Calculated properties

CuZnFe4O8 (space group R3m, no. 160) by DFT-HSE06 → computed minimum direct energy gap 2.06 eV
Ca2Ag7 (space group Cmcm) by DFT-r2SCAN → mean net atomic charge of Ca from Bader analysis 1.40 e, mean net atomic charge of Ag from Bader analysis -0.40 e
Ti2Ni9Al (space group P4/mmm, no. 123) by DFT-r2SCAN → net magnetic moment μ 0.04 μB per atom
C2H12CuN8O8 (space group C2/c, no. 15) by r2SCAN+rVV10 → formation energy from the elements -0.33 eV atom⁻¹
Ni3Zn2Ga (space group P-3m1, no. 164) by DFT-r2SCAN → formation energy from the elements -0.30 eV atom⁻¹
Ta4C3 (space group C2/m, no. 12) by DFT-r2SCAN → ⟨ε_2^inter⟩ (800–2500 nm) 34
Y3Ag2Zn9 (space group Immm, no. 71) by DFT-r2SCAN → reflectivity (450 nm) 56 %, reflectivity (550 nm) 60 %, reflectivity (633 nm) 66 %, reflectivity (650 nm) 67 %
ZnC4N2S4O8F12 (space group P21/c) by r2SCAN+rVV10 → B_0 16 GPa